Simulation summary

gas-phase dissociation AlH3(NCMe)⁺ → AlH2(NCMe)⁺ + H, NCMe: acetonitrile by ωB97M-V//ωB97X-D3(BJ) (remark: not checked against measurements) -> dissociation energy at 0 K 0.29 eV
bilayer of WSSe (Se-W-S from the bottom) on MoSSe (Se-Mo-S from the bottom) in AbA CaC stacking, sites labeled bottom to top, uppercase for anions and lowercase for cations, strained to the same lattice parameter by rev-vdW-DF2 (remark: not checked against measurements; sensitive to the choice of valence shells) -> energy relative to AbA BcB stacking -8.98 meV per unit cell, interlayer spacing between the facing atomic planes 3.066 Å
gaseous SiHF2Br, name: bromodifluorosilane by binary-encounter-Bethe (BEB) theory on Hartree-Fock orbitals with an ωB97M-V threshold (remark: not checked against measurements) -> total electron-impact ionization cross section at 100 eV 7.94 Å², total electron-impact ionization cross section at 200 eV 6.56 Å², total electron-impact ionization cross section at 500 eV 4.00 Å², total electron-impact ionization cross section at 1000 eV 2.47 Å²
NiSi2 (nickel disilicide) (Fm-3m), 0.2 at.% Si-rich by PBEsol + transition-state theory with r²SCAN vibrations (remark: the same calculation in r2SCAN missed its lab check on diffusion in compounds; which defect holds an off-stoichiometry is unsure; leaves out a mechanism that could be faster) -> Arrhenius activation energy at 300 °C of the net-transport (not tracer) diffusivity of Ni 2.21 eV, log10 of the net-transport (not tracer) diffusivity of Ni in cm²/s at 100 °C -32.2, log10 of the net-transport (not tracer) diffusivity of Ni in cm²/s at 300 °C -21.7, log10 of the net-transport (not tracer) diffusivity of Ni in cm²/s at 400 °C -18.8
clean (110) surface of molybdenum, Al atom (in CH3Al; bonded to C, and to 4 Mo of the surface) of reacted AlHMe2 (split into CH3Al (on Mo), H (on Mo) and CH3 (on Mo)), 0.89 nm⁻² coverage by r²SCAN ΔSCF on r²SCAN+rVV10 geometries (remark: not checked against measurements; other products may be lower) -> core-level Al 2p3/2 binding-energy shift (relative to Al bonded to H and 2 C in gaseous AlHMe2, after adding the adsorbate-free surface's work function) -3.32 eV, initial-state part of the Al 2p3/2 shift (relative to Al bonded to H and 2 C in gaseous AlHMe2, after adding the adsorbate-free surface's work function) 0.52 eV, final-state (screening) part of the Al 2p3/2 shift (relative to Al bonded to H and 2 C in gaseous AlHMe2, after adding the adsorbate-free surface's work function) -3.84 eV
amorphous In-Ga-Zn oxide (In:Ga:Zn = 4:1:1), O atom (bonded to 2 In and 2 Zn at 1.89 to 2.15 Å), defect-free, quenched sample 3 by r²SCAN with semicore states (remark: such values missed their lab check; a learned potential made the glass) -> quadrupole coupling C_Q of ¹⁷O 2.86 MHz
reaction Rh(acac)(CO)2* → Rh(CO)2* + acac* on Al/Rh-terminated RhAl(110), acac: acetylacetonate by r²SCAN+rVV10//rev-vdW-DF2 (remark: this method puts whole depositions too far uphill) -> reaction energy (each species adsorbed separately) -0.65 eV
amorphous In-Ga-Zn-O (In:Ga:Zn = 2:1:1), O atom (of a hydroxyl; neighbours In at 2.13 Å (which has 5 O), In at 2.13 Å (6 O), In at 2.53 Å (3 O); H at 1.005 Å; 1.0 Å from the defect) at interstitial H (charge -1; as a hydroxyl; nearest metals In at 2.6 Å, In at 2.6 Å, Ga at 2.6 Å, In at 3.0 Å and In at 3.1 Å) by r2SCAN (remark: such values missed their lab check; a learned potential made the glass; it may ionize in a larger cell; metals trap two of the electrons, and in HSE06 such forms are almost never as stable as charge +1; includes a lasting rearrangement of the glass) -> quadrupole coupling C_Q of ¹⁷O -3.92 MHz, field-gradient asymmetry η 0.42
the gas-phase dissociative ionization e⁻ + LaHEt2 → LaHEt⁺ + C2H5 + 2 e⁻ by PBE0-D3(BJ)//ωB97X-D3(BJ) (remark: not checked against measurements) -> thermochemical threshold energy at 0 K 7.68 eV
HF/amorphous InGaZnO4 adsorption system with a bare substrate, coverage 0.86 per nm², reacted: split into F (on In and Zn) and H (on O), 1 F-H bond opened by HSE06-D3//r²SCAN+rVV10 (remark: not checked against measurements; one small patch, and a learned potential made the glass; other products may be lower) -> reactive adsorption energy from the gas (negative if exothermic) -1.66 eV
amorphous In-Zn oxide (In:Zn = 5:1), O atom (bonded to 3 In and 1 Zn; to 4 In without the defect; 3.56 Å from the defect) at interstitial H (charge -1; as a hydroxyl; nearest metals In at 2.7 Å, In at 2.8 Å, In at 2.8 Å, In at 2.8 Å and In at 2.9 Å) by r2SCAN (remark: such values missed their lab check; a learned potential made the glass; metals trap two of the electrons, and in HSE06 such forms are almost never as stable as charge +1; includes a lasting rearrangement of the glass) -> quadrupole coupling C_Q of ¹⁷O -1.44 MHz, field-gradient asymmetry η 0.71
amorphous InGaO_x (In/Ga = 1/1), Ga atom (bonded to 4 O at 1.82 to 1.90 Å) (the higher in coupling of 2 such), undefected host, quenched structure no. 4 by r²SCAN with semicore states (remark: such values missed their lab check; a learned potential made the glass) -> quadrupole coupling C_Q of ⁷¹Ga 26.6 MHz
gaseous Sb(OH)3, name: trihydroxoantimony by ωB97M-V//ωB97X-D3(BJ) -> change in the cation's energy on relaxing from the neutral's geometry -0.66 eV
gaseous ReMe, name: methylrhenium by ωB97M-V//ωB97X-D3(BJ) -> C 2p share of the extra electron's orbital in the relaxed anion 22 %, Re 5d share of the extra electron's orbital in the relaxed anion 22 %, Re 6s share of the extra electron's orbital in the relaxed anion 20 %, C 2s share of the extra electron's orbital in the relaxed anion 4 %, share of the extra electron's orbital in the relaxed anion that lies outside the free atoms' occupied shells 31 %, root-mean-square radius of the extra electron's orbital in the relaxed anion 2.5 Å
adsorbed atomic cobalt on Co/Si-terminated CoSi(100), surface cell area 1.17 nm² by rev-vdW-DF2 (remark: lies above a mixture of thinner and denser layers in rev-vdW-DF2) -> work function (17.9 per nm²) 4.93 eV, mean Bader charge per adsorbate (17.9 per nm²) -0.07 e
gas-phase reaction Sn(NHtBu)4 → Sn(NH2)(NHtBu)3 + Me2C=CH2 by transition-state theory on ωB97M-V//PBE0-D3(BJ) (remark: not checked against measurements) -> log10 of the high-pressure rate constant in s⁻¹ (200 °C) -16.7, log10 of the high-pressure rate constant in s⁻¹ (300 °C) -11.6, log10 of the high-pressure rate constant in s⁻¹ (400 °C) -7.9